Calculated properties

| Crystal | Symmetry | System | Theory | Remark | Result |
|---|---|---|---|---|---|
| Fe3RhCo2 | P4/mmm | (110) surface, 6.0 Å film | DFT-PBEsol | - | nearest-neighbor distance averaged over all atoms 2.411 Å; slab thickness d between the centres of the outermost atoms 4.087 Å; shortest interatomic distance 2.342 Å |
| Pb$_2$STe | - | two-dimensional (2D) nanosheet | DFT-PBEsol | doubtful: it relaxed to a cell whose proportions differ from the given one's by over 8% | ionization potential 4.19 eV |
| monoclinic Sn$_4$GeS$_5$Se$_5$ | Cm, No. 8 | two-dimensional (2D) nanosheet, 1 layer | vdW-DF3-opt1 | doubtful | EA 5.78 eV |
| orthorhombic MnAu$_2$Sn$_6$ (0 0 1) surface | Immm, No. 71 | 7.1 Å film | optB86b-vdW | - | E$_{vac}$ − E$_F$ 4.69 eV |
| orthorhombic InAlTe$_3$ | Cmc2$_1$, No. 36 | - | rVV10 | - | volume 33.6 Å^3/atom |
| hexagonal TaWC$_2$ (11-20) surface | P-6m2, No. 187 | 5.9 Å film | DFT-HSE06 | - | E$_{vac}$ − E$_F$ 4.35 eV |
| 1T-HfSe2 | P-3m1 | Ru substituting for Hf, 25% Ru | PBEsol+DMFT | - | largest lasting magnetic moment of any d shell in the paramagnetic regime 0.729 μ_B; maximum equal-time d-shell moment 1.617 μ_B |
| tetragonal VMo$_4$GeSi$_2$ (1 0 1) surface | I4/mcm, No. 140 | 10.8 Å film | DFT-PBEsol | - | E$_{vac}$ − E$_F$ 4.44 eV |
| Sr$_2$SeBr$_2$ | - | two-dimensional (2D) nanosheet | r2SCAN+D3(BJ) | - | ionization potential 7.02 eV |
| cinnabar-type HgSe | - | Bi on the Se site (Bi$_{\mathrm{Se}}$), 1 in 12 | r2SCAN+D3(BJ) | - | substitution energy E$_{sub}$ 1.33 eV |
| CuZn2GaSe4 | R3m | neutral Se vacancy (next to 1 Ga and 3 Zn), 32-atom cell | DFT-PBEsol | - | average DOS within approximately ±0.4 eV of the Fermi level 0.202 states/eV per atom |
| SrCu$_2$As$_2$ | - | slab model of the (100) surface, about 11 Å thick (on the ordered crystal's own axes), with Ag for the outermost Cu | DFT-HSE06 | - | average DOS within approximately ±0.2 eV of the Fermi level 0.251 states/eV per atom |
| Zr2Co2Al | Immm | (100) surface, 6.0 Å film | HSE12s | - | E$_{vac}$ − E$_F$ 4.29 eV |
| rhombohedral NaInSe$_2$ (11-20) surface | R-3m, No. 166 | 6.0 Å film | DFT-r2SCAN | - | computed lowest direct band-gap energy E$_{dir}$ 1.400 eV |
| hexagonal Mg$_{15}$Y | P-6m2, No. 187 | Pb on the Mg site (Pb$_{\mathrm{Mg}}$) (site 1 of 5), 1 in 45 | DFT-r2SCAN | - | a-axis length 6.488 Å; lattice parameter c 10.33 Å; average distance from the dopant site to its 12 nearest neighbors 3.222 Å; change in cell volume per atom 0.309 % |
| trigonal Ga$_3$AlPAs$_3$ (11-20) surface | P3m1, No. 156 | 5.9 Å film | AM05 | doubtful: it includes the strain energy of another functional's geometry | specific surface energy 0.66 J/m² |
| MnPdS2 | R-3m | (11-20) surface, 7.8 Å film | DFT-HSE06 | doubtful: it includes the strain energy of another functional's geometry | specific surface energy 0.31 J/m² |
| rhombohedral P$_4$N$_3$Cl$_{11}$ | R3, No. 146 | - | SCAN0 | - | computed width of the largest electronic gap close to E$_F$ 5.110 eV; computed highest occupied to lowest unoccupied eigenvalue gap 5.110 eV |
| Mg2Pb2Se3Te | P1 | neutral Mg-on-Pb antisite (next to 5 Se and 1 Te), 32-atom cell | DSH | - | computed width of the largest electronic gap close to E$_F$ 1.722 eV; computed highest occupied to lowest unoccupied eigenvalue gap 1.722 eV |
| CaScCu2Ge2 | P-3m1 | (11-20) surface, 4.2 Å film | r2SCAN+SOC | - | average DOS within approximately ±0.2 eV of the Fermi level 0.581 states/eV per atom |
| trigonal MgBeZn$_2$Te$_4$ | P3m1, No. 156 | - | MACE-MPA-0 (machine-learned potential) | without LO-TO splitting | highest phonon wavenumber at q = 0 (without LO–TO splitting) 468 cm-1 |
| D019 Fe$_3$Ga | - | Ag on the Ga site (Ag$_{\mathrm{Ga}}$), 1 in 6 | HISS | - | average DOS within approximately ±0.4 eV of the Fermi level 0.286 states/eV per atom; spin polarization near the Fermi level -33.06 %; total spin magnetic moment of the cell 50.72 μ_B; maximum site-projected spin moment 3.012 μ_B |
| tetragonal Ba$_3$Ga$_2$ | P4/mbm, No. 127 | neutral missing Ba atom (V$_{\mathrm{Ba}}$) (4-fold site), 30-atom cell | DFT-r2SCAN | - | average DOS within approximately ±0.4 eV of the Fermi level 1.111 states/eV per atom |
| Ta2IrGa3 | P63/mmc | neutral Ir vacancy, 36-atom cell | DFT-r2SCAN | doubtful: the average over energy may be far from the value at the Fermi level itself, and can even change the other way | average DOS within approximately ±0.4 eV of the Fermi level 0.473 states/eV per atom |
| TaWRu6 | P4/mmm | neutral W-on-Ru antisite (next to 8 Ru, 2 Ta and 2 W), 32-atom cell | DFT-HSE06 | - | average DOS within approximately ±0.4 eV of the Fermi level 0.795 states/eV per atom |
| rhombohedral MgY$_2$SiO$_6$ | R-3, No. 148 | neutral missing Mg atom (V$_{\mathrm{Mg}}$), 40-atom cell, from the pure elements | DFT-r2SCAN | - | ΔE$_f$ 8.89 eV |
| hexagonal ZrPtAl | P-62c, No. 190 | neutral Xe in an interstitial position (Xe$_{\mathrm{i}}$), 36-atom cell | DFT-HSE06 | doubtful: the average over energy may be far from the value at the Fermi level itself, and can even change the other way | average DOS within approximately ±0.4 eV of the Fermi level 0.264 states/eV per atom |
| tetragonal CaCuSn (1 0 0) surface | P4/nmm, No. 129 | 4.4 Å film | DFT-r2SCAN | - | nearest-neighbor distance averaged over all atoms 2.651 Å; slab thickness d between the centres of the outermost atoms 2.465 Å; shortest interatomic distance 2.568 Å |
| tetragonal SrCaSb | I4/mmm, No. 139 | Sn on the Sb site (Sn$_{\mathrm{Sb}}$), 1 in 10 | vdW-DF-cx | - | computed highest occupied to lowest unoccupied eigenvalue gap 0.000 eV |
| orthorhombic RuCo$_4$Ni (0 1 0) surface | Amm2, No. 38 | 3.8 Å film | DFT-PBEsol | - | magnetic moment per atom 1.40 μB per atom |
| tetragonal MoGaO$_4$ (1 1 0) surface | I4$_1$md, No. 109 | 6.9 Å film | HSE03 | - | magnetic moment per atom 0.17 μB per atom |
| LaCoO3 | Pnma | (100) surface, 5.3 Å film | DFT-HSE06 | - | EA 3.52 eV |